HSE06 gives In3SeS (P2/m, no. 10) a formation energy of -0.4 eV/atom.
HSE06 gives Zn2Rh3Sb (P-3m1, no. 164) (+3% [11-20] uniaxial strain) a computed bandgap energy of 0.0 eV.
r²SCAN predicts that Rb2AuBi (Cmcm) has a conduction-band effective mass of 0.23 m_0.
r²SCAN predicts that Ag2Cs3Cl2Br3 (I4/mmm, no. 139) (+1% [110] uniaxial strain) has a computed bandgap energy of 2.7 eV.
PET-OMat-S (machine-learned potential) predicts that GaAl2Pt3Y6 (C2, no. 5) has a Debye temperature from elastic constants of 199.4 K.
r2SCAN-L gives Hg4CdMg2S7 (R3m, no. 160) ((0001) in-plane biaxial strain of +1.5%) a mean atomic volume of 26 Å3/atom.
PBEsol gives Y2InO (R-3m) a mean ρ_0 × λ over crystal directions of 19.38 10⁻¹⁶ Ω m², a resistivity–mean free path product in the basal plane of 15.27 10⁻¹⁶ Ω m², a ρ × λ parallel to the c axis of 41.96 10⁻¹⁶ Ω m², a Poisson's ratio (Voigt–Reuss–Hill average) of 0.248, a speed of sound (longitudinal, polycrystalline) of 5.092 km s⁻¹ and a shear sound speed (polycrystalline) of 2.949 km s⁻¹.
PBEsol predicts that LaCuOTe (P4/nmm) (on the lattice of AcCuOTe) (remark: without LO-TO splitting) has a highest-frequency Γ mode without LO–TO splitting of 379 1/cm.